{"compound": "YLuSi2O7", "space_group": "C2", "method": "MS2", "remark": "doubtful: it includes the strain energy of another functional's geometry", "formation enthalpy [eV/atom]": -3.41}
{"compound": "KCu4Se3", "space_group": "P4/mmm", "system": "+2.4% uniaxial strain along [100]", "method": "optB86b-vdW", "average DOS within approximately ±0.2 eV of the Fermi level [states/eV per atom]": 0.426}